CH3C(O)CC(CH3)O + O → CH3C(O)CC(CH2)O + OH reaction with all species adsorbed on Ir(211) by optB88-vdW//rev-vdW-DF2 (remark: the same calculation in rev-vdW-DF2 missed its lab check) => activation barrier from the separately adsorbed reactants 1.53 eV
reaction H2O* + O* → 2 OH* on Ru/Si-terminated CsCl-type RuSi(110) by optB88-vdW//rev-vdW-DF2 (remark: the same calculation in rev-vdW-DF2 missed its lab check) => activation barrier from the separately adsorbed reactants 0.27 eV
the reaction Me-amd* + N2H4* → HMe-amd* + NH2NH* on Rh(111), HMe-amd: N,N'-dimethylacetamidine, Me-amd: N,N'-dimethylacetamidinate by r²SCAN+rVV10//rev-vdW-DF2 (remark: the same calculation in rev-vdW-DF2 missed its lab check; the slab's lower magnetic state isn't used) => activation barrier from the separately adsorbed reactants 0.48 eV
conversion of adsorbed C5H4Et and one O adatom into the adsorbates cyclo[C(CHCH3)CHCHCHCH] and OH on Co(0001) by RPBE//rev-vdW-DF2 => activation barrier from the separately adsorbed reactants 1.38 eV
the reaction TaCl5* + Si* → TaCl4* + SiCl* on Si-terminated TaSi2(10-12) by RPBE//rev-vdW-DF2 (remark: the barrier may be far too high, as the path may not begin at the reactant's lowest pose) => activation barrier from the separately adsorbed reactants 1.01 eV
surface reaction HCl* + O* → OH* + Cl* on the Si-terminated NbSi2(10-12) surface by r²SCAN+rVV10//rev-vdW-DF2 (remark: the same calculation in rev-vdW-DF2 missed its lab check; the surface itself rearranges) => activation barrier from the separately adsorbed reactants 0.14 eV
reaction MoF6* + H* → MoF5* + HF* on Si-terminated tetragonal MoSi2(112) precovered with 7.3 H per nm², lateral cell area: 1.24 nm² by r²SCAN+rVV10//rev-vdW-DF2 (remark: the same calculation in rev-vdW-DF2 missed its lab check on clean surfaces' barriers; the surface itself rearranges; the layer rearranges into a higher form than its reference, and a lower one may exist; a ligand has nearly left the adsorbed molecule; a lower path, on which other bonds change too, may exist) => activation barrier from the separately adsorbed reactants 2.57 eV
elementary step cyclo[C(CHCH3)CHCHCHCH]* + O* -> cyclo[C(CHCH2)CHCHCHCH]* + OH* on the Mo(110) surface by optB88-vdW//rev-vdW-DF2 (remark: the same calculation in rev-vdW-DF2 missed its lab check) => activation barrier from the separately adsorbed reactants 1.19 eV
the reaction MoNF3* + H* → MoNF2* + HF* on Mo/N-terminated β-Mo2N(001) by optB88-vdW//rev-vdW-DF2 (remark: the same calculation in rev-vdW-DF2 missed its lab check) => activation barrier from the separately adsorbed reactants 2.31 eV
Langmuir–Hinshelwood reaction of Ta(NH)F5* with H* yielding Ta(NH)F4* and HF* on N-terminated epsilon-TaN(10-11) by r²SCAN+rVV10//rev-vdW-DF2 (remark: the same calculation in rev-vdW-DF2 missed its lab check; freeing the products takes more than this barrier; the barrier may be far too high, as the path may not begin at the reactant's lowest pose; only an estimate, as no saddle converged; a reactant or product has no intact minimum) => activation barrier from the separately adsorbed reactants 1.42 eV
reaction Hf(N(CH3)2)2(NH)* + H* → Hf(N(CH3)2)(NH)* + HN(CH3)2* on Hf/N-terminated HfN(100) by optB88-vdW//rev-vdW-DF2 (remark: the same calculation in rev-vdW-DF2 missed its lab check; the program warned about an electronic state; the saddle is only one stage's, and another may be higher; DFT didn't follow the whole path) => activation barrier from the separately adsorbed reactants 2.60 eV
NH3 + I → NH2 + HI reaction with all species adsorbed on Cu(111) by RPBE//rev-vdW-DF2 (remark: only an estimate, as no saddle converged) => activation barrier from the separately adsorbed reactants 2.18 eV